DFT results

At the HSE level, the CsRbTe3(110) surface in Cmc2_1, #36 (6.8-Å-thick slab) shows an E_vac − E_CBM of 2.37 eV.
At the r2SCAN+D3(BJ)-ATM level, the (100) surface of YInV2O8 in I-4m2 (10.5 Å film) shows an E_vac − E_CBM of 4.65 eV.
At the DFT-LDA level, the RhAsTe(001) surface in P2_13, #198 (15.4-Å-thick slab) shows an E_vac − E_CBM of 4.99 eV.
According to GGA-PBEsol, the Cd5Se4Te(100) surface in I-4, #82 (9.7-Å-thick slab) has an E_vac − E_CBM of 4.53 eV.
At the GGA-PBEsol level, the Sr2OTe(100) surface in Cmcm, #63 (10.6-Å-thick slab) shows an E_vac − E_CBM of 2.22 eV.
According to HSE, the Ba2NiF6(10-10) surface in P-3m1, #164 (9.9-Å-thick slab) has an E_vac − E_CBM of 0.57 eV.
According to r²SCAN, the CaZnO2(001) surface in Pnma, #62 (10.7-Å-thick slab) has an E_vac − E_CBM of 3.79 eV.
At the HSE level, the Na2Li2SrP2(11-20) surface in R-3m, #166 (11.1-Å-thick slab) shows an E_vac − E_CBM of 2.34 eV.
At the HSE12s level, a film, in (11-20) orientation, of KNaGe2As2 (≈8 Å thick, Na → Ag substitution at the outermost Na sites) (remark: doubtful: the cells may differ in a second way, such as a distortion that only some of them made, so their differences needn't come from the stated change) shows an E_vac − E_CBM of 2.67 eV.
According to HSE12s, the BeZnTe2(11-20) surface in P3m1, #156 (8.2-Å-thick slab) has an E_vac − E_CBM of 2.99 eV.
At the PBEsol+D3 level, the (010) surface of Cd5SSe2Te2 in Cm (4.4 Å film) shows an E_vac − E_CBM of 3.49 eV.
At the HSEsol+SOC level, the (100) surface of K4OBr2 in I4/mmm (5.1 Å film) shows an E_vac − E_CBM of 1.20 eV.
According to GGA-PBEsol, the SnPtS2Te2(110) surface in Imm2, #44 (10.8-Å-thick slab) has an E_vac − E_CBM of 4.77 eV.
At the GGA-PBEsol level, the SrGeSe3(001) surface in C2/m, #12 (18.8-Å-thick slab) shows an E_vac − E_CBM of 3.78 eV.
At the HSE12 level, the BeGeN2(110) surface in I-42d, #122 (7.4-Å-thick slab) shows an E_vac − E_CBM of 3.31 eV.
At the r²SCAN level, the bismuth niobate(010) surface in C2/c, #15 (5.6-Å-thick slab) shows an E_vac − E_CBM of 4.58 eV.